First-principles data

crystal & system & theory & remark & result \\
\hline
amorphous SiO2 with 4.1 OH per nm² & reaction O-H* + HfI4 → O-HfI3* + HI at a full inhibitor layer of bis(dimethylamino)dimethylsilane (bound by SiMe2(NMe2)2 + H* → SiC4H12N* + C2H7N; 2.1 per nm²), less one molecule per cell,, 1.45 nm² cell & rev-vdW-DF2//r2SCAN+rVV10 & not checked against measurements; one patch of a glass that a learned potential made; the reference layer relaxed to a lower form; the separated products may be too high; the slab has a lower form & reaction energy (from the separated reactants to the separated products) -0.17 eV \\
clean platinum (111) surface & reaction [C6H15O3Si]* + Hf(NMe2)4 → NMe2* + [C6H15O3Si]Hf(NMe2)3* (Hf(NMe2)4 = tetrakis(dimethylamido)hafnium) at a full inhibitor layer of trimethoxy(propyl)silane (bound by Si(nPr)(OMe)3 → SiC6H15O3* + ½ H2; 1.8 per nm²), 1.67 nm² surface unit cell & rev-vdW-DF2//r2SCAN+rVV10 & not checked against measurements & reaction energy (from the separated reactants to the adsorbed products) 0.04 eV \\
Si(100)-(2×1) with two H per dimer, one on each dimer atom & reaction Si-H* + SiHCl3 → Si-Cl* + SiH2Cl2, 1.18 nm² surface unit cell & r2SCAN+rVV10 & not checked against measurements & reaction energy (from the separated reactants to the adsorbed products) -0.22 eV; reaction energy (from the separated reactants to the separated products) 0.03 eV; desorption energy of the gaseous product 0.25 eV \\
2×1-reconstructed Ge(001), otherwise H-terminated & reaction GeH3* → GeH* + H2(g) (elimination from an adsorbed fragment; the group's H leaves with one of its own H atoms) at the two atoms of one dimer (Ge-GeH3 and Ge-H), surface cell area 2.56 nm² & HSE06-D3(BJ)//r2SCAN+rVV10 & not checked against measurements; the surface rearranged as it relaxed & reaction energy (to the separated products) 1.31 eV; reaction energy (to the adsorbed products, before desorption) 1.29 eV; desorption energy of the gaseous product 0.02 eV \\